According to rev-vdW-DF2//r²SCAN+rVV10, the reaction Br(g) → Br(surface) on initially bare TiN(100), after adsorbing 16.8 Br per nm² (0.71 nm² cell) (remark: not checked against measurements; a rebuilt layer, which a real surface needn't reach; the slab may be too thin) has a mean reaction energy (from zero up to this coverage) of -2.19 eV. According to RPBE//r²SCAN+rVV10, the reaction N(g) → N(surface) on initially unpassivated, dimerized germanium (100) in the buckled p(2×2) structure, after adsorbing 9.4 nitrogen atoms per nm² (1.28 nm² cell) (remark: r2SCAN+rVV10 missed its lab check on metals; a rebuilt layer, which a real surface needn't reach) has a mean reaction energy (from zero up to this coverage) of -4.52 eV.